| crystal | symmetry | case | theory | remark | surface energy [J/m2] |
|---|---|---|---|---|---|
| (100) TlAsSe3 surface | P2_1 | film 19.1 angstroms in thickness | GGA-PBEsol | - | 0.27 |
| CdGa4Sb4S | R3m | (11-20) surface, 4.3 Å film | HSE06 | - | 0.39 |
| (010) Ca5As4P4 surface | C2/m | film 18.1 angstroms in thickness | LDA | doubtful: it includes the strain energy of another functional's geometry | 0.70 |
| (100) CuLa3 surface | Pnma | film 3.5 angstroms in thickness | HSE06 | doubtful: it includes the strain energy of another functional's geometry | 0.96 |
| (110) AlCr4 surface | I4/m | film 9.0 angstroms in thickness | HSE06 | doubtful: it includes the strain energy of another functional's geometry | 3.69 |
| (11-20) ZrYHCl surface | R3m | film 7.0 angstroms in thickness | PET-MAD-S 1.6 (machine-learned potential) | - | 0.86 |
| (100) Fr2PoCl4Br2 surface | I4/mmm | film 7.7 angstroms in thickness | r²SCAN | - | 0.10 |
| (0001) Pd6La2P surface | R-3m | film 22.6 angstroms in thickness | rev-vdW-DF2 | doubtful: it includes the strain energy of another functional's geometry | 1.19 |
| (110) PtTa5 surface | C2/m | film 12.7 angstroms in thickness | r²SCAN | - | 2.92 |
| (100) Zn2IrTa surface | I-4m2 | film 10.4 angstroms in thickness | r²SCAN | - | 2.10 |
| (100) Au3Mn surface | I4/mmm | film 6.0 angstroms in thickness | PET-OMat-S (machine-learned potential) | - | 1.02 |
| (010) InSc2N3 surface | C2/c | film 14.4 angstroms in thickness | r²SCAN | - | 2.28 |
| (11-20) ZnRbP surface | P6_3/mmc | film 4.1 angstroms in thickness | GGA-PBEsol | - | 0.43 |
| (100) NbCa2N3 surface | C2/c | film 9.2 angstroms in thickness | PET-OMat-S (machine-learned potential) | - | 1.15 |
| (110) GaMn2Mo surface | P4/mmm | film 4.2 angstroms in thickness | r²SCAN | doubtful | 1.61 |
| (001) Bi2LaSb2 surface | Cmcm | film 4.7 angstroms in thickness | LDA | - | 0.62 |
| Hf3N2 | R-3c | (10-11) surface, 9.1 Å film | SevenNet-l3i5 (machine-learned potential) | - | 1.31 |
| (10-10) AlAu2Zr surface | P6_3/mmc | film 7.6 angstroms in thickness | MS-B86bl | doubtful: it includes the strain energy of another functional's geometry | 1.76 |
| (110) Cs3H2F surface | I4/mmm | film 12.2 angstroms in thickness | GGA-PBEsol | - | 0.10 |
| (100) Al2Ga3P5 surface | Imm2 | film 7.7 angstroms in thickness | PBEsol+D3(BJ) | - | 1.20 |
| (100) CoRuScP2 surface | I-4m2 | film 5.7 angstroms in thickness | HSE06 | doubtful: it includes the strain energy of another functional's geometry | 2.08 |
| (11-20) Y4SeS2 surface | R-3m | film 5.8 angstroms in thickness | GGA-PBEsol | - | 1.12 |
| (100) NiPt4Co4 surface | I4/mmm | film 7.9 angstroms in thickness | HSE06 | doubtful: it includes the strain energy of another functional's geometry | 1.69 |
| (100) Ga2InAs2Sb surface | I-4m2 | film 4.2 angstroms in thickness | r²SCAN | - | 0.48 |